Simulation summary

Compound; Space group; Case; Functional; Remark; Result
Be3 Cd1 S7 Zn3; R3m, #160; neutral vacancy on the beryllium sublattice (VBe) (site 1 of 3), 42-atom cell; r²SCAN; doubtful: the moment doesn't fit the electron count, so bands are partly filled on this k-mesh; "cell spin magnetic moment 1.75 Bohr magnetons; maximum site-projected spin moment 0.253 Bohr magnetons"
CuSbSe; Pnma; neutral Sb-on-Se antisite, 24-atom cell, from the pure elements; DFT-LDA; doubtful: it includes the strain energy of another functional's geometry; formation enthalpy 0.74 eV
stannite Cu2HgSiTe4; I-42m, #121; carbon substitutional on silicon (CSi), 1 in 4; r2SCAN+rVV10; -; substitution energy 3.43 eV
Ba1 Pt3; R-3m, #166; -; DFT-LDA; -; theoretical band gap 0.00 eV
Cl3 Co1 K1; P63/mmc, #194; -; r²SCAN; -; maximum site-projected spin moment 2.620 Bohr magnetons
Pt4 S2 Se3 Te3; -; bismuth substitutional on tellurium (BiTe) (site 1 of 3) in a sheet, 1 in 6; rVV10; -; substitution energy 0.12 eV
Al3 Ba4 Ca8 Pb1; Cm, #8; -; PET-OMat-S (machine-learned potential); -; E_form -0.16 eV per atom
Pt3 W1; Pmmn, #59; (100) facet, 9.1 Å film; GGA-PBEsol; -; E_vac − EF 5.43 eV